Computed values

the gas-phase electron-impact dissociative ionization e + CF3CH=CHF → CHFCHCF2⁺ + F + 2e (parent molecule: (E)-1,3,3,3-tetrafluoropropene) was studied in ωB97M-V//ωB97X-D3(BJ), where its thermochemical threshold energy at 0 K equals 12.48 eV.

Within r2SCAN-D4//ωB97X-D3(BJ), the gas-phase dissociative ionization e⁻ + HNEt2 → CH3CH2NHCH2CH2 + H⁺ + 2 e⁻ (parent molecule: diethylamine) is found to have a thermochemical threshold energy at 0 K of 17.68 eV.